Computed values

DFT-PBEsol run on wurtzite InN [P63mc] finished: bulk modulus = 135 GPa; vs experimental value: bulk modulus 140 GPa (wurtzite, 300 K, adiabatic, derived from measured elastic constants)
MACE-MPA-0 (machine-learned potential) run on tetragonal Ca4P2BrCl [I-4] finished: bulk modulus = 23 GPa
DFT-PBEsol run on tetragonal MgScIn6 [P4/mmm] finished: bulk modulus = 54 GPa
SevenNet-l3i5 (machine-learned potential) run on BaHfS4 [C2/c] finished: bulk modulus = 25 GPa
DFT-HSE06 run on tetragonal Sr5Bi2OSe [P4/mmm] finished: bulk modulus = 41 GPa
MACE-MPA-0 (machine-learned potential) run on τ-MnAl (remark: doubtful: it relaxed to a cell whose proportions differ from the given one's by over 8%) finished: bulk modulus = 146 GPa
PET-OMat-S (machine-learned potential) run on BaYCuTe2Se [Cmc21] finished: bulk modulus = 36 GPa
DFT-r2SCAN run on rhombohedral Ta2NbMo3 [R-3m] finished: bulk modulus = 231 GPa
DFT-r2SCAN run on orthorhombic CsAuHgSe2 [Cmme] finished: bulk modulus = 18 GPa
PET-OMat-S (machine-learned potential) run on ZrHfGa4 [P6/mmm] finished: bulk modulus = 105 GPa
DFT-PBEsol run on hexagonal BaAu3Ni2 [P6/mmm] finished: bulk modulus = 117 GPa
SevenNet-0 (machine-learned potential) run on Au2Cr2O7 [C2/m] (remark: doubtful: it relaxed to a cell whose proportions differ from the given one's by over 8%) finished: bulk modulus = 27 GPa